DFT results

ωB97M-V/C-PCM//B3LYP-D4 run on F⁻-mediated splitting of Sn(OH)3-OSn(OH)3 (SnO2 model cluster) at its Sn–O bond under aqueous conditions, with 6 extra explicit water molecules and 1 M etchant, route where the new group first attaches to the metal (remark: this method missed its lab check; rough, as its top isn't a saddle; a lower path may exist; the metal has fewer neighbors than in many solids, so may react far more easily than its film; the metal may hold too few waters; ωB97M-V's barriers on metals are below measured ones; forms with a further bridge, which can be much lower, were left out) finished: Gibbs energy barrier at 25 °C (largest rise from the reactants or any minimum reached first) = 92.5 kJ/mol, log10 of the Eyring rate per bond in s⁻¹ (25 °C, 1 mol/L of etchant) = -3.4
ωB97M-V//ωB97X-D3(BJ) run on reaction POBr⁺(g) → PO(g) + Br⁺(g) (remark: not checked against measurements) finished: dissociation energy at 0 K = 4.08 eV
ωB97M-V//PBE0-D3(BJ) run on gaseous Fe(triaz)2, triaz: 1,3-diisopropyltriazenido finished: ground-state spin multiplicity = 5
RPBE ΔSCF on r2SCAN+rVV10 geometries run on clean (110)-oriented RuAl surface, surface Ru atom (bonded to 6 Al and 4 Ru, and to Br of the adsorbate; level with the adsorbate-free surface's top heavy atom; one of 3 alike) beside reacted SiBr4 (split into BrSi (on Ru), 2 × Br (on Al and Ru) and Br (on Ru)), areal coverage of 1.00 per square nanometer (remark: its lab check passed, but had no case like this; other products may be lower) finished: core-level Ru 3d5/2 binding-energy shift (relative to the substrate's own line) = 0.05 eV
r2SCAN on HSE06 geometries run on InGaZnO4 (space group P2/m), Pt on Ga's site, Ga and Zn ordered in rows, charge 0, spin 1/2, about Cs symmetry, nucleus: Ga with 5 O at 1.88 to 2.14 Å, 5.46 Å from the atom with the most spin (remark: the isotropic part lacks core polarization; in a test radical the isotropic part was over 25% off the all-electron value) finished: isotropic ⁶⁹Ga hyperfine coupling a = 12.0 MHz, axial ⁶⁹Ga hyperfine coupling b (A∥ = a + 2b) = 0.51 MHz
r2SCAN-D4//ωB97X-D3(BJ) run on gas-phase dissociative ionization e⁻ + Sc(MeCp)2 → Sc(MeCp) + MeCp⁺ + 2 e⁻ (remark: not checked against measurements; a ground state's spin is unsure) finished: thermochemical threshold energy at 0 K = 12.08 eV
ωB97M-V without VV10//ωB97X-D3(BJ) run on gaseous SiPh, name: phenylsilicon (remark: not checked against measurements) finished: mean static electronic polarizability = 16.1 Å³
r2SCAN+rVV10 run on clean m-HfO2(001), etch step *HfF2 + HF(g) → *HfF2-F + H (on 1 O) (HF splitting its H-F bond; once the site has reacted with 2 HF), in-plane supercell area: 1.06 nm2 (remark: not checked against measurements; a barrierless path may exist; a higher saddle may lie on the way; a lower path may exist; the product is barely a minimum; the saddle covers only a later part of the step; the saddle covers only part of the step; the saddle may be that of another motion; the surface is metastable, as it has a lower form) finished: reverse barrier = 0.00 eV